First-principles data

r²SCAN+D4 run on digallium triselenide (R-3m), (01-18) facet (remark: perhaps lowered by a distortion) finished: surface energy = 0.2 J m⁻²
r²SCAN run on Ag1 Rb1 S3 (C2/c) finished: calculated energy band gap = 1.4 eV
r²SCAN run on LiTm7Ta8C16 (P-1) finished: bulk modulus B_0 = 219 GPa
r²SCAN run on As2 Ca2 Cd1 (Cmc21) finished: shear modulus G = 30 GPa, Young's modulus (Y) = 74 GPa
r²SCAN run on NaTl-type NaIn, (1 1 1) facet finished: surface energy = 0.4 J m⁻²
r²SCAN run on Ti4InN2 (Cmcm) finished: formation energy from the elements = -1.2 eV per atom
r²SCAN+rVV10 run on Bi1 In1 O4 (Cmmm), (0 1 0) facet finished: semilocal electron affinity χ = E_vac − E_C = 7.74 eV, ionization potential (semilocal DFT) = 7.83 eV
r²SCAN run on Ni1 P1 Ti1 (Pnma) finished: minimum swap energy ΔE_swap over pairs of unlike atoms = 2.29 eV
r²SCAN+rVV10 run on CaSn2O3 (Pnma) finished: bulk modulus B_0 = 32 GPa
r²SCAN run on Y2ZrPd3Al3 (Amm2), (100) surface, slab: large finished: E_ad of O using r²SCAN = -3.657 eV
HSE06 run on B1 Cu2 In1 S4 (I-42m) finished: calculated lowest direct bandgap = 1.42 eV, bandgap calculated with spin–orbit coupling (SOC) = 1.41 eV
HSE06 run on Hf15 O32 W1 (P1) finished: calculated energy band gap = 2.7 eV
r²SCAN run on SrLa8Ir5 (C2/m), (20-1) surface finished: surface energy = 0.5 J m⁻²
r²SCAN, against HSE06's band edges run on La3Ga5O12 (Ia-3d), Na on La's site finished: ionisation energy of the defect's deepest level with respect to the closer band edge = 1.52 eV
HSE06+D3 run on Cd1 Na2 S4 Sn1 (I-4) finished: calculated energy band gap = 3.1 eV
r²SCAN run on Sc4P3Te (R-3m), (01-15) surface finished: WF = 3.9 eV
r²SCAN run on Y11Al20MoO48 (F222) finished: formation energy from the elements = -3.5 eV per atom
r²SCAN run on Ag24 Co1 P24 S23 (P1) finished: ρ = 4.61 g/cm3, energy above the lowest-energy combination of other phases = 87 meV atom⁻¹, E_coh per atom = 3.22 eV per atom
r²SCAN run on Ni7 Zr2 (C2/m) finished: ρ = 8.67 g/cm3, energy above the lowest-energy combination of other phases = -6 meV atom⁻¹, E_coh per atom = 5.29 eV per atom, DOS at the Fermi level = 0.79 per eV per atom
r²SCAN+U run on Mn1 O8 Ta2 Zn2 (C2/c) finished: ρ = 7.48 g/cm3, energy above the lowest-energy combination of other phases = 8 meV atom⁻¹
r²SCAN run on Cr2 Li3 O6 V1 (C2/m) finished: ρ = 4.31 g/cm3, energy above the lowest-energy combination of other phases = 13 meV atom⁻¹, E_coh per atom = 5.25 eV per atom
r²SCAN+rVV10 run on sulvanite-type copper niobium selenide finished: bulk modulus B_0 = 42 GPa
r²SCAN run on Fe1 Mn1 O6 Ti2 (P1) finished: net spin moment = 0.0 Bohr magnetons per atom
r²SCAN+rVV10 run on As4 Mo3 Ti1 (Pm) finished: calculated energy band gap = 0.0 eV